{"formula": "tetragonal K2SCl4IBr", "sg": "I4, No. 79", "xc": "DFT-PBEsol", "remark": "without LO-TO splitting", "highest optical phonon frequency at Γ [cm⁻¹]": 338}
{"formula": "Pt2PdZn4", "sg": "I4/mmm", "xc": "DFT-HSE06", "remark": "without LO-TO splitting", "highest optical phonon frequency at Γ [cm⁻¹]": 233}
{"formula": "In3Ga5Se5S3", "sg": "P3m1", "case": "+1.5% biaxial strain in the (0001) plane, other dimensions held", "xc": "r2SCAN+D3(BJ)", "remark": "without LO-TO splitting", "highest optical phonon frequency at Γ [cm⁻¹]": 310}
{"formula": "CaPdPtGa2", "sg": "I-4m2", "xc": "PET-OMat-S (machine-learned potential)", "remark": "without LO-TO splitting", "highest optical phonon frequency at Γ [cm⁻¹]": 223}